{"formula": "cesium silver chloride (CsAgCl2)", "sg": "C2/c", "xc": "r2SCAN", "ρ [g cm⁻³]": 4.00, "cohesive energy (E_coh) [eV atom⁻¹]": 2.99}